First-principles data

bilayer of GaSe-type Ga2SSe (Se-Ga-Ga-S from the bottom) on SnS2 in AbC BaaB stacking, sites lettered from the bottom, anions in capitals, strained to a common lattice; optB86b-vdW (remark: not checked against measurements; sensitive to the choice of valence shells); energy relative to AbC AccA stacking: 8.55 meV per unit cell; vertical separation between the closest atomic planes of neighboring layers: 3.128 Å
bilayer of GaSe-type GaInSe2 (Se-In-Ga-Se from the bottom) on SnSe2 in AbC CbbC stacking, sites lettered from the bottom, anions in capitals, strained to a common lattice; optB86b-vdW (remark: not checked against measurements; sensitive to the choice of valence shells); energy relative to AbC AccA stacking: 85.46 meV per unit cell; vertical separation between the closest atomic planes of neighboring layers: 3.743 Å